First-principles data

At the rev-vdW-DF2 level, the band of the antisymmetric N-C stretch of CH3 bonded to N (mixed with the rock of CH3 bonded to N; 3 modes per cell) at the reacting site before the step O-Mo(NMe2)3* → O-MoH(NMe2)2* + MeN=CH2 (earlier: Mo(NMe2)4 binds at O-H and loses NMe2 as HNMe2) on hydroxylated (101) face of α-cristobalite SiO<sub>2</sub> with 4.9 OH nm⁻² present as single silanols (computational cell 1.6 nm² in area) (remark: not checked against measurements) shows an infrared intensity (per cell, field normal to the surface) of 17 km/mol.

According to rev-vdW-DF2, the band of the Ge-B stretch of BH2 bonded to Ge and Si (mixed with the Si-B stretch of BH2 bonded to Ge and Si; one mode per cell) at the reacting site after the step B2H6(g) → BH3* + BH3(g) (at the two atoms of one dimer (bare Si and bare Ge)) on H/Si(001)-(2×1) (fully covered apart from the reacting sites) (computational cell 2.4 nm² in area) (remark: not checked against measurements; the product may have lower forms) has an infrared intensity (per cell, field normal to the surface) of 0.4 km/mol.

At the r2SCAN+rVV10 level, the band of the antisymmetric N-H stretch of NH2 bonded to Si (the lower in wavenumber of 2 such; one mode per cell) at the reacting site after the step N-H* + SiMe3(NMe2) → N-SiMe3* + HNMe2 on amorphous Si3N4 with 4.3 NH2 and 4.3 NH per nm² (1.2 nm² cell) (remark: not checked against measurements; one small patch, and a learned potential made the glass; the product may have lower forms) shows an infrared intensity (per cell, field normal to the surface) of 0.1 km/mol.

According to PBEsol, the band of the O-H stretch of OH bonded to Al (one mode per cell) at the reacting site after the step O-AlMe(OiPr)* + H2O → O-Al(OH)(OiPr)* + CH4 (earlier: AlMe2(OiPr) monomer binds at O-H and loses Me as CH4) on a-InGaZnO<sub>4</sub> (6.9 OH/nm²) (computational cell 1.2 nm² in area) (remark: not checked against measurements; one small patch, and a learned potential made the glass; the product may have lower forms) has an infrared intensity (per cell, field normal to the surface) of 19 km/mol.

At the r2SCAN+rVV10 level, the band of the Ru-F stretch of F bonded to Ru and W (2 modes per cell) at the reacting site after the step WF4* → WF3* + F* (earlier: WF6 dissociates at its bond to F, then the fragment gives F to the face) on Ru(0001) with no preadsorbed species (computational cell 1.0 nm² in area) (remark: not checked against measurements; the product may have lower forms) shows an infrared intensity (per cell, field normal to the surface) of 7.9 km/mol.

According to PBEsol, the band of the O-H stretch of OH bonded to Hf (one mode per cell) at the reacting site before the step O-H* + AlEt3 → O-AlEt2* + C2H6 on hydroxylated monoclinic HfO2(-111), with 2.3 terminal OH and 2.3 bridging OH per nm² (1.3 nm² cell) (remark: not checked against measurements) has an infrared intensity (per cell, field normal to the surface) of 10 km/mol.

According to rev-vdW-DF2, the band of the antisymmetric P-H stretch of PH2 bonded to Si (one mode per cell) at the reacting site after the step PH3(g) → PH2* + H* (at the two atoms of one dimer (bare Si and bare Si)) on clean Si<sub>0.25</sub>Ge<sub>0.75</sub>(001)-2×1 slab (computational cell 2.5 nm² in area) (remark: not checked against measurements; the product may have lower forms) has an infrared intensity (per cell, field normal to the surface) of 2.9 km/mol.

According to r2SCAN+rVV10, the band of the scissor of CH2 bonded to C and three Mo (one mode per cell) at the reacting site before the step Et* → CH2=CH2* + H* (earlier: Et is adsorbed alone) on bare Mo(110) (1.1 nm² cell) (remark: not checked against measurements) has an infrared intensity (per cell, field normal to the surface) of 1.1 km/mol.